the transition state in the aqueous cleavage of the In-N bond of In(NH2)2(NH3)-NHIn(NH2)2(NH3) (a cluster model of InN) by OH⁻, 3 further explicit waters, etchant at 1 mol/L, hydrolysis; at this point: In-N breaks by B3LYP-D4/C-PCM => In-N bond distance (bond to the leaving group) 3.014 Å, absolute value of the imaginary frequency 122 cm-1